Calculated properties

| crystal | symmetry | case | functional | remark | result |
|---|---|---|---|---|---|
| the reaction Rh(MeCp)(chd)* → Rh(chd)* + (MeCp)* on Rh(211) precovered with 11.2 H per nm² | - | 1.78 nm² cell, chd: 1,3-cyclohexadiene | harmonic transition-state theory on rev-vdW-DF2 | this method missed its lab check on clean surfaces' barriers; an adsorbate's ring lies on the surface, and has nearly left its metal; may be too fast, as any rise to the separated fragments isn't counted | log10(k<sub>f</sub>/s⁻¹) at 200 °C 10.5; log10(k<sub>f</sub>/s⁻¹) at 300 °C 11.0; log10(k<sub>f</sub>/s⁻¹) at 400 °C 11.3 |
| Rh interstitial in a-Zn<sub>2</sub>SiO<sub>4</sub> | - | average of the lowest-energy sites of the cells | r2SCAN | not checked against measurements; a learned potential made the glass | ε(3+/+) − E<sub>v</sub> 1.08 eV; ε(+/0) − E<sub>v</sub> 2.30 eV; ε(0/-) − E<sub>v</sub> 2.43 eV |
| Mo | Im-3m | Ti-P pair (Ti on Mo's site and P on Mo's site), 108-site supercell, 2.73 Å apart, on lattice sites 2.73 Å apart, sharing no host neighbours | r2SCAN | - | nearest P–Mo separation 2.72 Å; distance of the phosphorus atom from its nominal lattice position 0.00 Å |
| the aqueous cleavage of the Si-Si bond of Si(OH)3-Si(SiH3)3 (a cluster model of silicon) by HF | - | 3 further explicit waters, etchant at 1 mol/L, associative path | LC-ωPBE-D3(BJ)/SMD//B3LYP-D4 | this method missed its lab check; in ωB97M-V/SMD it lies below a neighboring minimum, so is no barrier from that side | ΔG‡ for H transfer via TS3 measured from the separated reactants at 25 °C 44.5 kJ/mol |
| (0001)-oriented α-Al<sub>2</sub>O<sub>3</sub> with a hydroxylated surface (15.3 bridging OH sites/nm²) | - | those unreacted O-H bonds that were held in place (14 per cell) around the step Ru(dmbd)(CO)3 → Ru(dmbd)(CO)2* + CO (dmbd = 2,3-dimethylbutadiene), in-plane cell area of 1.4 nm² | finite-field PBEsol | not checked against measurements; each bond is taken as a local mode | total stretching-mode intensity I<sub>IR</sub> before the reaction step (surface-normal field) 72 km/mol |
| gas-phase reaction Ni(allyl)Cp + GeH<sub>4</sub> → NiHCp + GeH<sub>3</sub>CH<sub>2</sub>CHCH<sub>2</sub> | - | - | CCSD(T)//ωB97X-D3(BJ) | not checked against measurements; a large T1 diagnostic | ΔH<sub>rxn</sub> at 298 K 173.2 kJ/mol |
| beryllium interfacial diffusion at the coincidence-lattice interface of Rh(111) against O-terminated SiO<sub>2</sub> α-quartz (0001) | - | 13:4 surface unit cells, twist angle 13.9°, in-plane strain in SiO<sub>2</sub> of -1.5% and -1.5% | r2SCAN | this method missed its lab check; an idealized interface | activation energy for diffusion along [-101] (including any defect formation energy) 1.48 eV; activation energy for diffusion along [1-21] (including any defect formation energy) 1.48 eV; activation energy difference relative to bulk diffusion, along the easiest direction -1.53 eV; effective boundary activation energy with segregation, Q<sub>gb</sub> + E<sub>seg</sub>, minus the bulk activation energy (lowest-Q direction) -4.83 eV |
| hydroxylated (-111) face of monoclinic-phase ZrO<sub>2</sub> bearing 4.5 bridging OH groups per square nanometer | - | surface Zr atom (bonded to 6 O, and to F of the adsorbate; 1.6 Å below the adsorbate-free surface's top heavy atom; one of 2 alike) beside intact adsorbed HfF4, adsorption density 0.75 nm⁻² | PBEsol ΔSCF on r2SCAN+rVV10 geometries | its lab check passed, but had no case like this; a bond of the surface opens; less sure for a transition metal in a compound | Zr 3d5/2 relative binding energy (substrate line set to zero) 0.10 eV |
| monoclinic hafnia | - | (Mg<sub>Hf</sub> + Li<sub>i</sub>) complex, charge state -1 | r2SCAN | - | QTAIM charge of a single Hf atom 3.8 Å away from the defect centre 2.62 e; QTAIM charge of a single Hf atom 4.1 Å away from the defect centre 2.64 e |
| 4H-silicon carbide | - | Cd<sub>Si</sub> defect, 4H, Si(h) site, charge state +1, 3 unpaired electrons | r2SCAN + T-matrix | not checked against measurements; the defect's scattering is probably a little low; a charged defect's resonance can depend on the cell's size; leaves out scattering by the defect's spin or reorientation | frequency of the lowest phonon-scattering resonance, sharp or broad, determined from scattering phase shifts 3.8 THz |
| additional He atom in a-Ti<sub>37</sub>Al<sub>27</sub>C<sub>36</sub> | - | mean of the per-cell values | r2SCAN on a learned potential's geometries | a learned potential made the glass; too high, as those sites weren't relaxed in DFT | median of E<sub>site</sub> − E<sub>min</sub> over the other sites 1.14 eV |
| β-Ga2O3 | C2/m | Ca on Ga's site next to Si on Ga's site, charge +1, spin 1/2, on the Ga site with 4 O at a mean 1.84 Å and the Ga site with 6 O at a mean 2.00 Å, about C1 symmetry, nucleus: Ga with 4 O at 1.83 to 1.87 Å, 4.28 Å from the atom with the most spin | r2SCAN on HSE06 geometries | - | nuclear quadrupole coupling constant (NQCC) of gallium-69 17.6 MHz; integrated spin magnetization in the atom's Voronoi volume 0.001 electrons |